Ba₄MgSi₂N₆ in Fddd by r2SCAN+SOC → σa/τ (undoped, 900 K) 0.00013 ×10¹⁸ per Ω m s, undoped electrical conductivity over relaxation time along the b axis at 900 K 7.6e-05 ×10¹⁸ per Ω m s, c-axis electrical conductivity per relaxation time σ/τ of the undoped material at 900 K 8.1e-05 ×10¹⁸ per Ω m s
La₃CuSnS₇ in P6₃ by r2SCAN+SOC → σa/τ (undoped, 900 K) 1.2e-05 ×10¹⁸ per Ω m s, c-axis electrical conductivity per relaxation time σ/τ of the undoped material at 900 K 3.3e-05 ×10¹⁸ per Ω m s
BaSrPdO₃ in C2/m by HSE06+SOC → σ/τ (undoped, 900 K) 0.00011 ×10¹⁸ per Ω m s
As₂SeS₂ in P2₁/c by r2SCAN+SOC (remark: The undoped crystal's own electrons and holes change the coefficient by 10 μV/K or more up to 10¹⁸ per cm³ at 900 K, and the second set's often at heavier doping and lower temperature too. Those values hang on the gap, and on giving electrons and holes the same relaxation time. r2SCAN usually makes a gap too narrow. HSE06 gives these bands a gap of 1.80 eV) → intrinsic conductivity per unit relaxation time (σ/τ) along the best-conducting principal axis at T = 600 K 4.4e-05 ×10¹⁸ per Ω m s, intrinsic conductivity per unit relaxation time (σ/τ) along the best-conducting principal axis at T = 900 K 0.0050 ×10¹⁸ per Ω m s, lowest principal conductivity over scattering time at 600 K without doping 1.7e-05 ×10¹⁸ per Ω m s
C14H12CdN8S2 in P-1 by r2SCAN+SOC (remark: The holes are so heavy that they may hop rather than move in bands, which the calculation assumes) → σ/τ (undoped, 900 K) 1e-05 ×10¹⁸ per Ω m s
ordered Sn₀.₅Ge₀.₅Te in Pnma by HSE06+SOC → σa/τ (undoped, 300 K) 0.00023 ×10¹⁸ per Ω m s, σa/τ (undoped, 600 K) 0.048 ×10¹⁸ per Ω m s, σa/τ (undoped, 900 K) 0.34 ×10¹⁸ per Ω m s
Ba₂P₇Cl in P2₁/m by HSE06+SOC → σ/τ (undoped, 900 K) 2.7e-05 ×10¹⁸ per Ω m s
Bi4GeSe7 in P-3m1 by HSE06+SOC → c-axis electrical conductivity per relaxation time σ/τ of the undoped material at 300 K 0.0020 ×10¹⁸ per Ω m s, c-axis electrical conductivity per relaxation time σ/τ of the undoped material at 600 K 0.044 ×10¹⁸ per Ω m s, c-axis electrical conductivity per relaxation time σ/τ of the undoped material at 900 K 0.18 ×10¹⁸ per Ω m s
Cu2ZrTeSeS in C2/m by HSE06+SOC → σ/τ (undoped, 300 K) 3e-06 ×10¹⁸ per Ω m s
YCuO₃ in Pbcm by r2SCAN+SOC (remark: The undoped crystal's own electrons and holes change the coefficient by 10 μV/K or more up to 10¹⁸ per cm³ at 900 K, and the second set's often at heavier doping and lower temperature too. Those values hang on the gap, and on giving electrons and holes the same relaxation time. r2SCAN usually makes a gap too narrow) → σa/τ (undoped, 600 K) 1.9e-05 ×10¹⁸ per Ω m s, undoped electrical conductivity over relaxation time along the b axis at 600 K 2.4e-05 ×10¹⁸ per Ω m s, c-axis electrical conductivity per relaxation time σ/τ of the undoped material at 600 K 9e-05 ×10¹⁸ per Ω m s
BaCu₂S₂ in Pnma by r2SCAN+SOC → σ/τ (undoped, 600 K) 2e-05 ×10¹⁸ per Ω m s
copper sesquioxide (Cu₂O₃) in Fdd2 by HSE06+SOC → σ/τ (undoped, 900 K) 0.0020 ×10¹⁸ per Ω m s
Bi₃AsS₆ in P2₁/m by r2SCAN+SOC (remark: The undoped crystal's own electrons and holes change the coefficient by 10 μV/K or more up to 10¹⁸ per cm³ at 600 K and up to 10²⁰ at 900 K, and the second set's often at heavier doping and lower temperature too. Those values, of which some even have their sign reversed, hang on the gap, and on giving electrons and holes the same relaxation time. r2SCAN usually makes a gap too narrow. HSE06 gives these bands a gap of 0.95 eV) → lowest principal conductivity over scattering time at 300 K without doping 1.2e-05 ×10¹⁸ per Ω m s
ferroselite (iron diselenide) by HSE06+SOC → σa/τ (undoped, 900 K) 0.00039 ×10¹⁸ per Ω m s, undoped electrical conductivity over relaxation time along the b axis at 900 K 0.00033 ×10¹⁸ per Ω m s, c-axis electrical conductivity per relaxation time σ/τ of the undoped material at 900 K 0.00062 ×10¹⁸ per Ω m s
ordered PtSe₀.₂₅S₀.₇₅ in P-4m2 by HSE06+SOC → σa/τ (undoped, 600 K) 7.6e-06 ×10¹⁸ per Ω m s, c-axis electrical conductivity per relaxation time σ/τ of the undoped material at 600 K 6.6e-06 ×10¹⁸ per Ω m s
WMo2S6 in P3m1 by HSE06+SOC → c-axis electrical conductivity per relaxation time σ/τ of the undoped material at 900 K 0.00023 ×10¹⁸ per Ω m s
Ba₃Bi₂Te₂S₄ in R-3m by r2SCAN+SOC (remark: The undoped crystal's own electrons and holes change the coefficient by 10 μV/K or more up to 10¹⁸ per cm³ at 300 K, up to 10¹⁹ at 600 K and up to 10²⁰ at 900 K, and the second set's often at heavier doping and lower temperature too. Those values, of which some even have their sign reversed, hang on the gap, and on giving electrons and holes the same relaxation time. r2SCAN usually makes a gap too narrow. HSE06 gives these bands a gap of 0.33 eV) → σ/τ (undoped, 300 K) 0.021 ×10¹⁸ per Ω m s, σ/τ (undoped, 600 K) 0.35 ×10¹⁸ per Ω m s, σ/τ (undoped, 900 K) 0.98 ×10¹⁸ per Ω m s
α-tin(II) tungstate by HSE06+SOC → σa/τ (undoped, 900 K) 8.3e-05 ×10¹⁸ per Ω m s, undoped electrical conductivity over relaxation time along the b axis at 900 K 1e-05 ×10¹⁸ per Ω m s, c-axis electrical conductivity per relaxation time σ/τ of the undoped material at 900 K 4.1e-05 ×10¹⁸ per Ω m s
ordered W₀.₅Mo₀.₅Se₂ in P-3m1 by HSE06+SOC → σa/τ (undoped, 600 K) 4.9e-05 ×10¹⁸ per Ω m s, c-axis electrical conductivity per relaxation time σ/τ of the undoped material at 600 K 5.8e-06 ×10¹⁸ per Ω m s, c-axis electrical conductivity per relaxation time σ/τ of the undoped material at 900 K 0.00060 ×10¹⁸ per Ω m s
trisilver arsenate (Ag₃AsO₄) in C2/c by HSE06+SOC → σ/τ (undoped, 600 K) 2.9e-05 ×10¹⁸ per Ω m s
ordered Mg₀.₂Hg₀.₈S in I-4m2 by HSE06+SOC → σa/τ (undoped, 600 K) 0.00058 ×10¹⁸ per Ω m s, σa/τ (undoped, 900 K) 0.022 ×10¹⁸ per Ω m s, c-axis electrical conductivity per relaxation time σ/τ of the undoped material at 600 K 0.00044 ×10¹⁸ per Ω m s, c-axis electrical conductivity per relaxation time σ/τ of the undoped material at 900 K 0.016 ×10¹⁸ per Ω m s
Cu₂HgSiSe₄ in I-42m by HSE06+SOC → σ/τ (undoped, 600 K) 0.00069 ×10¹⁸ per Ω m s, σ/τ (undoped, 900 K) 0.024 ×10¹⁸ per Ω m s
beta-hafnium nitride bromide in R-3m by r2SCAN+SOC → σ/τ (undoped, 900 K) 2e-05 ×10¹⁸ per Ω m s
Sr₃P₁₄ in P2₁/c by r2SCAN+SOC → σ/τ (undoped, 900 K) 4.2e-05 ×10¹⁸ per Ω m s